Computed values

* α-phase Al2O3(0001) surface after hydroxylation, with an areal density of bridging OH of 15.3 nm⁻², reaction O-H* + MgCp2 → O-Mg(C5H5)* + CpH (first ligand exchange), 1.37 nm² supercell: transition-state theory on r2SCAN+rVV10 (remark: this method missed its lab check on barriers; a higher saddle may lie on the way) log10 of the rate constant of crossing the barrier in s⁻¹ (from the adsorbed state, 100 °C) 1.7, log10 of the rate constant of crossing the barrier in s⁻¹ (from the adsorbed state, 200 °C) 4.0, log10 of the rate constant of crossing the barrier in s⁻¹ (from the adsorbed state, 300 °C) 5.5, log10 of the rate constant of crossing the barrier in s⁻¹ (from the adsorbed state, 400 °C) 6.6